formula; space group; system; functional; remark; result
bixbyite In2O3; Ia-3, no. 206; Mg on the In site next to N on the O site, charge +1, spin 1/2, on the In site with 6 O at a mean 2.19 Å, about C1 symmetry, nucleus: O with 4 In at 2.14 to 2.24 Å, 2.72 Å from the atom with the most spin; PBEsol on HSE06 geometries; -; "Fermi contact hyperfine coupling a_iso of ¹⁷O -14.6 MHz; ¹⁷O dipolar hyperfine coupling T (A∥ = a_iso + 2T) -7.39 MHz; eQV_zz/h at the ¹⁷O nucleus 1.73 MHz; local spin population from Voronoi analysis 0.045 electrons"
CoSi2; Fm-3m, no. 225; Al on Si's site near Si on Co's site; RPBE; not checked against measurements; formation energy relative to the Al_Co substitution -0.56 eV
reaction Al(CH3CH(CH2)CH3)* + H* → Al* + CH3CH(CH3)CH3* on Al-terminated D023-ZrAl3(110); -; -; RPBE//rev-vdW-DF2; this method puts whole depositions too far uphill; surface reaction energy ΔE, each adsorbate in its own cell -0.29 eV
gas-phase ligand-exchange reaction TiH2Br2 + SiH4 → TiH3Br + SiH3Br; -; -; collision-limit rate theory on ωB97M-V//ωB97X-D3(BJ); "not checked against measurements; no saddle was found, and the real rate may be far lower; the pair may lose H2 instead"; "log10 of an upper limit on the reaction probability per collision at 100 °C in the high-pressure limit -15.9; log10 of an upper limit on the reaction probability per collision at 200 °C in the high-pressure limit -12.4; log10 of an upper limit on the reaction probability per collision at 300 °C in the high-pressure limit -10.1; log10 of an upper limit on the reaction probability per collision at 400 °C in the high-pressure limit -8.5"
gas-phase silylation Ni(EtCp)2 + SiH4 → Ni(EtCp)(SiH3) + EtCpH; -; EtCpH: 1-ethylcyclopentadiene; PBE0-D3(BJ)//ωB97X-D3(BJ); not checked against measurements; transition-state enthalpy relative to the separated reactants at 298 K for the triplet pathway 136.0 kJ/mol
reaction 13/5 Ti5Si3(s) + SiHCl3(g) → 11/5 Ti5Si4(s) + 3/2 TiCl2(s) + 1/2 TiH2(s); -; -; RPBE//rev-vdW-DF2; not checked against measurements; "reaction energy from total electronic energies -1.54 eV; reaction Gibbs energy at 200 °C with all gaseous species at partial pressures of 1 bar -0.33 eV; reaction Gibbs energy at 300 °C with all gaseous species at partial pressures of 1 bar -0.09 eV; reaction Gibbs energy at 400 °C with all gaseous species at partial pressures of 1 bar 0.15 eV"
gaseous Y(CH3CH(CH3)O)Cl2; -; -; ωB97X-D3(BJ); -; electric dipole moment 3.56 D
Ti_Mo+V_Te defect complex in free-standing 2H-MoTe2 single layer; -; -; r2SCAN+rVV10; not checked against measurements; formation energy when neutral (from hcp Ti, bcc Mo and solid Te) 1.49 eV
third transition state in the aqueous cleavage of the Si-N bond of Si(NHSiH3)(OH)2-NHSiH3 (a cluster model of silicon nitride) by HO2⁻ (keeping its O-O bond); -; "3 further explicit waters, etchant at 1 mol/L, associative path; at this point: Si-N breaks"; ωB97M-V/SMD//B3LYP-D4; -; "Wiberg bond order between the central Si and the leaving N 0.19; intrinsic atomic orbital partial charge on the central silicon atom 1.82 e; net atomic charge of the leaving N from IAO population analysis -0.98 e"
sapphire (Al2O3); -; Ca on the Al site next to Ca on the Al site, charge -1, spin 1/2, about C1 symmetry, nucleus: O with 2 Al at 1.85 to 1.92 Å and 2 Ca at 2.12 to 2.22 Å, with the most spin; DFT-HSE06; -; net p-electron spin within the atom's projector augmented-wave sphere 0.430 electrons
cyclic adsorbate cyclo[CH(CH3)CH2CH2CH2CH2] on an Ir(100) slab; -; -; detailed balance with unit sticking on optB88-vdW//rev-vdW-DF2; the same calculation in rev-vdW-DF2 missed its lab check on binding energies; "desorption rate constant at 200 °C, log10(k/s⁻¹) 6.8; desorption rate constant at 300 °C, log10(k/s⁻¹) 8.5; desorption rate constant at 400 °C, log10(k/s⁻¹) 9.7"
MoCl5 adsorbed on Mo(110) precovered with 14.3 Al per nm²; -; 1.12 nm² cell; r2SCAN+rVV10//rev-vdW-DF2; "the same calculation in rev-vdW-DF2 missed its lab check on clean surfaces; it may split as it lands"; adsorption energy ΔE_ads (exothermic negative) -4.81 eV